[vdW-DF2] hexagonal InB7N8 (space group P-6m2) (remark: doubtful: it includes the strain energy of another functional's geometry): ΔEf = 0.0 eV atom⁻¹